2H-MoSe₂, Sn substitutional on Mo (Sn_Mo), on 1 of 8 sublattice sites
functional: LDA
remark: doubtful: the moment doesn't fit the electron count, so bands are partly filled on this k-mesh
total spin moment ms of the cell: 1.131 μ_B
largest on-site spin moment: 0.228 μ_B

Sc₂In₃N₅ [R3m, No. 160], neutral In monovacancy (V_In) (site 1 of 3), 30-atom simulation cell
functional: AM05
total spin moment ms of the cell: 2.999 μ_B
largest on-site spin moment: 0.580 μ_B

Cs₄CdZnPb₂ [C2/m, No. 12], Au substitutional on Cd (Au_Cd), on 1 of 4 sublattice sites
functional: r2SCAN+rVV10
total spin moment ms of the cell: 1 μ_B
largest on-site spin moment: 0.087 μ_B

GaSe, As substitutional on Se (As_Se) in a sheet, on 1 of 18 sublattice sites
functional: PBE0@PBE
remark: doubtful: a single step from semilocal orbitals may not be sound here
total spin moment ms of the cell: 1 μ_B
largest on-site spin moment: 0.179 μ_B

CsVF₃ [Pm3̄m, No. 221], neutral H interstitial (Hᵢ), 30-atom simulation cell
functional: PBEsol
total spin moment ms of the cell: 1 μ_B
largest on-site spin moment: 2.361 μ_B

chalcopyrite ZnSiP₂, Ru substitutional on Zn (Ru_Zn), doped with 10% ruthenium
functional: r2SCAN
total spin moment ms of the cell: 2 μ_B
largest on-site spin moment: 0.870 μ_B

Na₂SiTeO₆ [R3, No. 146], Cl substitutional on O (Cl_O) (4-fold site), on 1 of 24 sublattice sites
functional: vdW-DF-cx
total spin moment ms of the cell: 1 μ_B
largest on-site spin moment: 0.216 μ_B

orthorhombic CuGeO₃, Se substitutional on Ge (Se_Ge), doped with 25% selenium
functional: r2SCAN-L
remark: not the ground state
total spin moment ms of the cell: 4 μ_B
largest on-site spin moment: 0.666 μ_B

4M-YSeF, P substitutional on Se (P_Se) (site 1 of 4), doped with 12.5% phosphorus
functional: r2SCAN+D3(BJ)
remark: doubtful: the moment doesn't fit the electron count, so bands are partly filled on this k-mesh
total spin moment ms of the cell: 0.600 μ_B
largest on-site spin moment: 0.349 μ_B

zinc-blende GaP [F-43m], Hf substituting for Ga, 1 in 16
functional: rMS-RPBEl
total spin moment ms of the cell: 0.998 μ_B
largest on-site spin moment: 0.427 μ_B

YAlCO [P6₃mc, No. 186], neutral C monovacancy (V_C), 32-atom simulation cell
functional: PBEsol
remark: doubtful
total spin moment ms of the cell: 0.254 μ_B
largest on-site spin moment: 0.017 μ_B

ZrSSe [P6₃mc, No. 186], neutral Se monovacancy (V_Se), 24-atom simulation cell
functional: r2SCAN+D3(BJ)
remark: doubtful: the moment doesn't fit the electron count, so bands are partly filled on this k-mesh
total spin moment ms of the cell: 1.777 μ_B
largest on-site spin moment: 0.240 μ_B

BPSe4 [P222], As substituting for Se (site 1 of 2), 1 in 32
functional: r2SCAN+D3(BJ)
remark: doubtful: two programs disagree under rVV10
total spin moment ms of the cell: 1 μ_B

Sr₃Bi₂ [R3̄, No. 148], Te substitutional on Bi (Te_Bi), doped with 8.33% tellurium
functional: r2SCAN
total spin moment ms of the cell: 0.993 μ_B
largest on-site spin moment: 0.047 μ_B

CsSc₂F₇ [Cmmm, No. 65], neutral F monovacancy (V_F) (site 2 of 3), 30-atom simulation cell
functional: r2SCAN+D3(BJ)
total spin moment ms of the cell: 1 μ_B
largest on-site spin moment: 0.133 μ_B

In₃Al₂AsSb₄ [Imm2, No. 44], neutral Sb monovacancy (V_Sb) (site 3 of 4), 30-atom simulation cell
functional: r2SCAN+D4
remark: doubtful: the moment doesn't fit the electron count, so bands are partly filled on this k-mesh
total spin moment ms of the cell: 0.629 μ_B
largest on-site spin moment: 0.089 μ_B

CuMoO₄-III [P1̄, No. 2], Ru substitutional on Mo (Ru_Mo), on 1 of 4 sublattice sites
functional: r2SCAN+rVV10
remark: not the ground state; doubtful: the run may have ended in a false, metastable or unconverged electronic or spin state
total spin moment ms of the cell: 5.926 μ_B
largest on-site spin moment: 0.937 μ_B

In₂AlPAs₂ [P3m1, No. 156], Ge substitutional on As (Ge_As) (site 3 of 4), on 1 of 16 sublattice sites
functional: MS-B86bl
remark: doubtful: the moment doesn't fit the electron count, so bands are partly filled on this k-mesh
total spin moment ms of the cell: 0.557 μ_B
largest on-site spin moment: 0.113 μ_B

K2Li3I5 [C2/m], Zn substituting for Li (4-fold site), 1 in 9
functional: r2SCAN
total spin moment ms of the cell: 1 μ_B
largest on-site spin moment: 0.425 μ_B

RbNaPtF6 [P312], neutral Rb interstitial, 27-atom cell
functional: PBEsol
total spin moment ms of the cell: 1 μ_B
largest on-site spin moment: 0.204 μ_B

Ca₃Al₂O₆ [I4/mmm, No. 139], P substitutional on O (P_O) (next to 1 Al), on 1 of 30 sublattice sites
functional: r2SCAN+D3(BJ)-ATM
total spin moment ms of the cell: 1 μ_B
largest on-site spin moment: 0.396 μ_B

Na₂Li₂HfO₄ [C2/m, No. 12], neutral Li monovacancy (V_Li), 27-atom simulation cell
functional: PBEsol
total spin moment ms of the cell: 1 μ_B
largest on-site spin moment: 0.159 μ_B

SrAlSiN₃ [P2₁, No. 4], neutral Si on the Al site (Si_Al), 48-atom simulation cell
functional: GAM
remark: doubtful: the moment doesn't fit the electron count, so bands are partly filled on this k-mesh
total spin moment ms of the cell: 0.805 μ_B
largest on-site spin moment: 0.046 μ_B

Fr₂Na₃Br₅ [C2/m, No. 12], neutral Na monovacancy (V_Na) (6-fold site), 30-atom simulation cell
functional: r2SCAN
total spin moment ms of the cell: 0.999 μ_B
largest on-site spin moment: 0.174 μ_B